First-principles data

Task: estimate the r²SCAN+rVV10 result for a neodymium (0001) (P63/mmc)/tantalum nitride (100) (Fm-3m) junction.
Answer: work of separation 2.60 J/m², shortest distance across 2.42 Å and contact potential 0.311 eV

Task: estimate the r²SCAN+rVV10 result for an indium (101) (I4/mmm)/molybdenum ditelluride (001) (P21/m) junction, lattice match 2.
Answer: work of separation 0.511 J/m², shortest distance across 3.16 Å and contact potential -0.731 eV

Task: estimate the r²SCAN+rVV10 result for an InGaO3 (11-20) (P63/mmc)/zinc selenide (110) (F-43m) junction.
Answer: work of separation 0.823 J/m², shortest distance across 1.94 Å and interface dipole -1.07 eV

Q: What does r²SCAN+rVV10 give for a terbium (0001) (P63/mmc)/zinc orthostannate (011) (Imma) [spinel (111)] junction, lattice match 2 (remark: this method failed a lab check: work of separation)?
A: The work of separation is 5.90 J/m².

Q: What does r²SCAN+rVV10 give for a TiW (100) (Fd-3m) [bcc (100)]/vanadium (100) (Im-3m) junction, lattice match 3?
A: The work of separation is 4.25 J/m², the shortest distance across is 2.32 Å and the contact potential is 0.00364 eV.

Q: What does r²SCAN+rVV10 give for I4/mmm ZrH2(101) on F-43m AlAs(110) (remark: this method failed a lab check: work of separation)?
A: The work of separation is 1.07 J/m².

Q: What does r²SCAN+rVV10 give for a hafnium oxide (10-1) (P21/c)/SrZn2P2 (10-11) (P-3m1) junction?
A: The work of separation is 0.943 J/m², the shortest distance across is 1.98 Å and the interface dipole is 0.271 eV.

Q: What does r²SCAN+rVV10 give for a copper cadmium tin sulfide (001) (I-42m)/barium stannate (100) (Pm-3m) junction?
A: The work of separation is 0.823 J/m², the shortest distance across is 2.02 Å and the interface dipole is -0.325 eV.

Task: estimate the r²SCAN+rVV10 result for a molybdenum diselenide (0001) (P63/mmc)/potassium hexafluorosilicate (111) (Fm-3m) junction.
Answer: work of separation 0.237 J/m², shortest distance across 3.33 Å and interface dipole 0.258 eV

Task: estimate the r²SCAN+rVV10 result for a hafnium (10-11) (P63/mmc)/yttrium phosphate (110) (I41/amd) junction (remark: this method failed a lab check: work of separation).
Answer: work of separation 1.52 J/m²

Task: estimate the r²SCAN+rVV10 result for a titanium nitride (100) (Fm-3m)/vanadium nitride (100) (Fm-3m) junction.
Answer: work of separation 3.04 J/m², shortest distance across 2.03 Å and contact potential -0.969 eV

Q: What does r²SCAN+rVV10 give for Pm-3m CoAl(111) on I-42m Ag2BaGeS4(100) (remark: this method failed a lab check: work of separation)?
A: The work of separation is 2.13 J/m².